Computed values

Crystal	Space group	Case	Theory	Remark	O 1s core-level binding energy shift relative to the average over O sites in the perfect crystal [eV]
hexagonal La2O3	P-3m1	point defect Sn_{La}, charge +1, on the O site with 4 La at 2.37 to 2.45 Å, atom: O with 4 La at 2.30 to 2.56 Å and 3 O at 2.84 to 2.87 Å, part of the defect	PBEsol ΔSCF on r2SCAN geometries	such values missed their lab check	0.00